Crystal, Space group, Method, Remark, Energy of mixing from Sc4AsSe4 and Sc4AsTe4 in the I4/m structure [meV/atom]
monoclinic Sc4AsTeSe3, #8, WC, doubtful: it includes the strain energy of another functional's geometry, 20.95